Simulation summary

Compound  Symmetry  Case  Theory  Remark  CBM depth below vacuum [eV]
Ruddlesden-Popper Sr₂TiO₄(100) surface  I4/mmm, no. 139  thickness t = 7.7 Å  r²SCAN+SOC  -  1.4
BaTiS₄(001) surface  C2/c, no. 15  thickness t = 5.6 Å  HISS  -  3.0
CdHgS2  R3m  (11-20) surface, 6.2 Å film  GGA-PBEsol  -  4.4
BeH₂(110) surface  I4̄2d, no. 122  thickness t = 5.6 Å  r²SCAN+rVV10  -  3.2
InAl2As3  Pmn21  (100) surface, 6.2 Å film  GGA-PBEsol  -  4.9
SrSiAs₂  -  slab model of the (110) surface, ~10 Å thick, indexed on the ordered crystal's axes  WC  -  2.9
BeCdSe₂(100) surface  Pmn2₁, no. 31  thickness t = 11.7 Å  LDA  -  4.2
ordered PbS₀.₂₅Se₀.₇₅(010) surface  C2/m, no. 12  thickness t = 6.4 Å  HSE  -  4.2
InGa₂AlSe₆(110) surface  C2/c, no. 15  thickness t = 8.4 Å  rSCAN  -  4.4
AgSbS₂(001) surface  P2/c, no. 13  thickness t = 5.4 Å  GGA-PBEsol  -  4.2
Zn₂WO₄(001) surface  C2/c, no. 15  thickness t = 6.5 Å  SOGGA  doubtful: the cells may differ in a second way, such as a distortion that only some of them made, so their differences needn't come from the stated change  3.5
Sn₂ZrF₈  C2/m, no. 12  two-dimensional crystal, 1L  HSE  -  1.6
Hg₂Zn₃Se₄Te(010) surface  R3m, no. 160  thickness t = 8.4 Å  LDA  -  4.7
YTaO₄(100) surface  I4₁md, no. 109  thickness t = 10.4 Å  GGA-PBEsol  -  3.9
double perovskite La₂NiRuO₆(010) surface  -  thickness t = 8.5 Å  HSE  -  3.3
BeZnS₂(010) surface  Cm, no. 8  thickness t = 7.2 Å  HISS  -  2.7